Au<sub>4</sub>In<sub>3</sub>Sn<sub>3</sub>Sb<sub>2</sub> in Cm, neutral Sn<sub>In</sub> (site 3 of 3), 36 atoms/cell
functional: r2SCAN
DOS within ~0.4 eV of E<sub>F</sub>: 0.380 states/eV per atom

Hf2AgCu in P4mm
functional: r2SCAN
E<sub>form</sub>: -0.12 eV atom⁻¹

CuHgSI in Pna21, (010) surface, 12.5 Å film
functional: HISS
remark: doubtful: it includes the strain energy of another functional's geometry
surface energy: 0.26 J m⁻²

SrZn3Sb3 in R-3
functional: HSE06
remark: doubtful
DOS within ~0.4 eV of E<sub>F</sub>: 0.331 states/eV per atom

Cr<sub>2</sub>Fe in Fmmm
functional: PBEsol
calculated bandgap: 0.00 eV

Ta5Mo in Cmmm, (010) surface, 13.8 Å film
functional: r2SCAN
average nearest-neighbor distance ⟨d<sub>NN</sub>⟩: 2.771 Å
extent of the slab's atomic coordinates along the surface normal: 11.51 Å
closest atom–atom distance: 2.716 Å

MnAu<sub>2</sub>Ag<sub>6</sub> in P-1
functional: PBEsol
DOS within ~0.4 eV of E<sub>F</sub>: 0.340 states/eV per atom
DOS spin polarization near E<sub>F</sub>: -18.64 %
maximum local spin moment: 4.080 μB

CuBiO3 in P21/c, (001) surface, 12.6 Å film
functional: MACE-MPA-0 (machine-learned potential)
surface energy: 0.29 J m⁻²

ZrSn<sub>3</sub>S<sub>7</sub>Se in P1, neutral V<sub>S</sub> (site 1 of 7), 24-site supercell, all Δμ = 0 relative to the elemental phases
functional: HSE06+D3(BJ)
remark: doubtful: it includes the strain energy of another functional's geometry
defect formation energy: 2.15 eV

MgYAl<sub>4</sub> in P-3m1, (10-10) facet, 4.8 Å thick layer
functional: PET-OMat-S (machine-learned potential)
surface energy: 0.97 J m⁻²

Be<sub>2</sub>La<sub>2</sub>O<sub>5</sub> in C2/c, N<sub>O</sub> (site 3 of 4), 1/20 substitution
functional: r2SCAN+D3(BJ)
total spin magnetic moment of the cell: 1 μB
maximum local spin moment: 0.542 μB

MoPtNi2 in I4/mmm, (100) surface, 3.7 Å film
functional: PBEsol
surface energy: 2.76 J m⁻²

LaAg<sub>2</sub>Si<sub>2</sub> in I4/mmm, (100) facet, 4.3 Å thick layer
functional: r2SCAN+D3(BJ)+SOC
surface energy: 1.55 J m⁻²

Hf<sub>3</sub>Au<sub>2</sub>CuAl<sub>3</sub> in P31m, neutral Au<sub>Al</sub>, 27 atoms/cell
functional: r2SCAN
DOS within ~0.4 eV of E<sub>F</sub>: 0.343 states/eV per atom

cubic zirconium trialuminide, neutral V<sub>Zr</sub>, Al-rich limit, 32-atom supercell
functional: N12
defect formation energy: 0.15 eV

Mo<sub>2</sub>RhCo in Pmmm
functional: HSE06
elastic Debye temperature θ<sub>D</sub>: 509.2 K